Formula, Symmetry, Method, λe-ph, Average distance an electron travels between collisions at 300 K [nm]
Zn₆Ru, Fm3̄m, r²SCAN, 0.496, 4.884
NiPtSi₂, Pmn2₁, GGA-PBEsol, 0.288, 10.20